Simulation summary

## RuSbAs in Pmn21, +2% (010) biaxial strain
DFT (PBE) results
theoretical energy band gap: 0.00 eV

## W2S3Te in Pmc21, -2.4% uniaxial strain along [100]
PBE+D3(BJ) results
maximum first-shell bond length around sulfur: 2.423 Å
avg. transverse strain εT: 0.377 %